DFT results

| Crystal | Case | Method | Remark | Result |
|---|---|---|---|---|
| isolated slab with 6 metal-atom layers built from bulk P21/c HfO2 in the (001) orientation | substitutional NH on O sites, 1 per side per 26 Å² cell | r2SCAN+rVV10 | not checked against measurements | mean bond length of NH bound to 2 cations (at the surface) 2.11 Å; mean Bader charge of NH bound to 2 cations (at the surface) -1.17 e; mean bond length of O bound to 2 cations (at the surface) 2.02 Å; mean Bader charge of O bound to 2 cations (at the surface) -1.29 e; mean bond length of O bound to 3 cations (at the surface) 2.04 Å; mean Bader charge of O bound to 3 cations (at the surface) -1.28 e |
| isolated slab with 6 metal-atom layers built from bulk P42/nmc ZrO2 in the (001) orientation | indices for (a, b, c) = (3.6, 3.6, 5.2) Å, substitutional NH on O sites, 1 per 26 Å² on each side | r2SCAN+rVV10 | not checked against measurements | mean bond length of NH bound to 2 cations (at the surface) 2.13 Å; mean Bader charge of NH bound to 2 cations (at the surface) -1.18 e; mean bond length of O bound to 2 cations (at the surface) 2.01 Å; mean Bader charge of O bound to 2 cations (at the surface) -1.27 e; mean bond length of O bound to 4 cations (at the surface) 2.24 Å; mean Bader charge of O bound to 4 cations (at the surface) -1.34 e |
| a free-standing (110) film of 6 cation layers cut from tetragonal (P42/nmc) Hf0.5Zr0.5O2 | indexed on a 3.6 × 3.6 × 5.2 Å cell, Hf and Zr in alternate planes, with 1 × (O replaced by NH) on each face per 26 Å² cell | r2SCAN+rVV10 | not checked against measurements; it may have no barrier to the lower form; only metastable | mean bond length of NH bound to 2 cations (at the surface) 2.14 Å; mean Bader charge of NH bound to 2 cations (at the surface) -1.17 e; mean bond length of O bound to 2 cations (at the surface) 2.02 Å; mean Bader charge of O bound to 2 cations (at the surface) -1.28 e; mean bond length of O bound to 4 cations (at the surface) 2.23 Å; mean Bader charge of O bound to 4 cations (at the surface) -1.35 e |